Crystal & Symmetry & Theory & Density of states within about 0.4 eV of the Fermi level [states/eV per atom] \\
\hline
BiIn2O2 & No. 69 & HSE06 & 0.247 \\